ReMo2WS8 (space group Pmm2) by GFN1-xTB (tight binding) (remark: doubtful: it relaxed to a cell whose proportions differ from the given one's by over 8%) => density of states within about 0.4 eV of the Fermi level 0.215 states/eV per atom
Si2GeSn (space group Cm), [010]–[100] shear strain: +3.6% by vdW-DF2 => density of states within about 0.4 eV of the Fermi level 0.106 states/eV per atom